First-principles data

A two-dimensional crystal of GaS (gallium sulfide) was studied in CHGNet 0.3.0+D3(BJ) (machine-learned potential), where its lowest ω_opt(Γ) (< 0 if imaginary) equals 38.88 cm-1.
ordered MoS1.5Se0.5 (space group Imm2) (+3% biaxial strain parallel to (001)) was studied in GFN1-xTB (tight binding) (remark: doubtful: it relaxed to a cell whose proportions differ from the given one's by over 8%), where its E_strain equals 10.21 meV per atom and its average in-plane normal stress (+ tensile, − compressive) equals 2.709 GPa.
CdSnSe2 (cadmium tin selenide) (space group P4mm) was studied in DFT-LDA (remark: doubtful: it includes the strain energy of another functional's geometry), where its E_form equals -0.18 eV atom⁻¹.
AuCuSn8 (space group C222) (+0.5% uniaxial strain along [010]) was studied in PBE+D3(BJ), where its N(E) within ~0.2 eV of E_F equals 0.433 states/eV per atom, its E_strain equals 0.076 meV per atom and its axial stress under uniaxial loading (tensile positive) equals 0.267 GPa.
ordered Sn0.0625Si0.25Ge0.6875 (space group Pm) (+1% biaxial strain parallel to (010)) was studied in GFN1-xTB (tight binding), where its E_strain equals 1.869 meV per atom and its average in-plane normal stress (+ tensile, − compressive) equals 1.251 GPa.
Within r2SCAN+rVV10, half-Heusler BiNiY (-1.5% biaxial strain parallel to (001)) is found to have an atomic volume of 21.6 Å³ per atom.
ordered AlSb0.25P0.75 (space group P-43m) (uniaxial [001] strain of +2%) was studied in MACE-MPA-0+D3(BJ) (machine-learned potential), where its atomic volume equals 22.1 Å³ per atom.
Within DFT-LDA, ZnSnSeTe (space group P4/mmm) is found to have a lowest ω_opt(Γ) (< 0 if imaginary) of -95.85 cm-1.
Within GGA-PBE, a two-dimensional crystal of MoS2 (molybdenum sulfide) (+4.5% in-plane biaxial strain) is found to have an ionization potential of 5.67 eV.
ScGa2BN4 (space group Cm) (fixed Ga2AlBN4 cell) was studied in GGA-PBEsol, where its nearest-neighbor distance averaged over all atoms equals 1.726 Å and its average of the 4 shortest interatomic distances from the Sc site equals 1.964 Å.
InGa2AlO6 (indium gallium aluminum oxide) (space group R3) (uniaxial [11-20] strain of -1%) was studied in MACE-MPA-0+D3(BJ) (machine-learned potential), where its E_strain equals 0.852 meV per atom and its axial stress under uniaxial loading (tensile positive) equals -2.630 GPa.
HfSiC2 (space group P3m1) was studied in rev-vdW-DF2, where its atomic volume equals 13.1 Å³ per atom.
Within MACE-MPA-0 (machine-learned potential), Li9Si4 (lithium silicide) (space group P63/mmc) is found to have a VRH shear modulus G of 27.85 GPa, a Hill Young's modulus E_H of 67.75 GPa, an elastic modulus C11 of 82.08 GPa, an elastic modulus C12 of 29.08 GPa, an elastic modulus C13 of 4.58 GPa and an elastic modulus C33 of 118.3 GPa.
ordered WSe1.5Te0.5 (space group P3m1) (at 8 GPa) was studied in mBJ, where its average electron effective mass equals 0.42 mₑ.
Mo2ZrN3 (molybdenum zirconium nitride) (space group P-3m1) (+2% biaxial strain parallel to (0001)) was studied in GGA-PBEsol, where its N(E) within ~0.4 eV of E_F equals 0.578 states/eV per atom.
Within GGA-PBEsol, NaCuS (sodium copper sulfide) (space group P4/nmm) (fixed NaCuSe cell) is found to have a bulk modulus B of 20 GPa.